Calculations on BaCaZr2O6 (space group #38) with DFT (PBE) (remark: doubtful: it includes the strain energy of another functional's geometry) yield an energy relative to the P4/mmm (form 1) structure of -23.05 meV/atom.